Computed values

| formula | space group | theory | remark | result |
|---|---|---|---|---|
| La23CmCu23AuBi32 | P1 | r2SCAN+rVV10 | with spin-orbit coupling | energy above the convex hull of competing phases 32 meV per atom |
| CsMo30Sb12P24 | Pm | r2SCAN+rVV10 | - | energy above the convex hull of competing phases 48 meV per atom; DOS at the Fermi level 0.52 per eV per atom |
| Be8B2Cl5F17 | Pm | DFT (r2SCAN) | - | energy above the convex hull of competing phases 19 meV per atom |
| ZnIn2SiAs4 | I-4 | DFT (r2SCAN) | - | energy above the convex hull of competing phases 15 meV per atom |
| NaTaTe2 | P63/mmc | r2SCAN+rVV10 | with spin-orbit coupling | energy above the convex hull of competing phases 57 meV per atom |
| Rb3Cr7O12 | C2/m | DFT (r2SCAN) | - | energy above the convex hull of competing phases 3 meV per atom |
| Tl2Zn3Se4 | P-4m2 | r2SCAN+rVV10 | with spin-orbit coupling | energy above the convex hull of competing phases 44 meV per atom |
| CaMgAl2Si2N6 | Pc | DFT (r2SCAN) | - | energy above the convex hull of competing phases 153 meV per atom; energy of cohesion 5.43 eV/atom |
| BaSr3Te2Se2 | P4/nmm | r2SCAN+rVV10 | - | energy above the convex hull of competing phases 36 meV per atom |
| Ca4Nb2O9 | P21/c | DFT (r2SCAN) | - | energy above the convex hull of competing phases 15 meV per atom; energy of cohesion 6.35 eV/atom |
| In3AlS6 | R3 | DFT (r2SCAN) | - | energy above the convex hull of competing phases 46 meV per atom |
| KBF4 (potassium fluoroborate) | P213 | DFT (r2SCAN) | - | energy above the convex hull of competing phases 27 meV per atom |
| NaCu6O8 | Fm-3m | DFT (r2SCAN) | - | energy above the convex hull of competing phases 72 meV per atom; DOS at the Fermi level 0.21 per eV per atom |
| Sc2Zr2Tl4C3 | P-3m1 | DFT (r2SCAN) | - | energy above the convex hull of competing phases 24 meV per atom; DOS at the Fermi level 0.35 per eV per atom |
| Mo2B9P13 | R3m | DFT (r2SCAN) | - | energy above the convex hull of competing phases 33 meV per atom |
| CuTe2O4I | Pca21 | r2SCAN+rVV10 | with spin-orbit coupling | energy above the convex hull of competing phases 31 meV per atom |
| MgIn10Se10S6 | R3m | DFT (r2SCAN) | - | energy above the convex hull of competing phases 32 meV per atom |
| CsNa2SrPt6B2 | P6/mmm | DFT (r2SCAN) | with spin-orbit coupling | energy above the convex hull of competing phases 58 meV per atom |
| LaTh2Ru3 | Pmmn | DFT (r2SCAN) | with spin-orbit coupling | energy above the convex hull of competing phases 52 meV per atom |
| Li2Ni2B | Pbam | DFT (r2SCAN) | - | energy above the convex hull of competing phases 11 meV per atom; DOS at the Fermi level 0.22 per eV per atom |
| Sn3O4 (tritin tetroxide) | P42/mbc | r2SCAN+rVV10 | with spin-orbit coupling | energy above the convex hull of competing phases 53 meV per atom |
| BiScO3 (bismuth scandate) | Pnma | DFT (r2SCAN) | - | energy above the convex hull of competing phases 24 meV per atom |
| Sr10O4(AsO3)3(AsO4) | P1 | hybrid DFT (HSE06) | - | energy above the convex hull of competing phases 34 meV per atom |
| Ti3CrC4 | R-3m | DFT (r2SCAN) | - | energy above the convex hull of competing phases 36 meV per atom; DOS at the Fermi level 0.20 per eV per atom |